DFT results

We ran HISS on a neutral W vacancy (next to 4 Mo and 4 W) in NbW3Mo2 (P4/mmm) (24-atom cell) and found that its DOS near E$_{F}$ (about ±0.4 eV) is 0.454 states/eV per atom.
We ran r2SCAN meta-GGA on Cr-site Li in C15 TaCr$_{2}$ (x_Li = 6.25%) and found that its DOS near E$_{F}$ (about ±0.4 eV) is 0.740 states/eV per atom.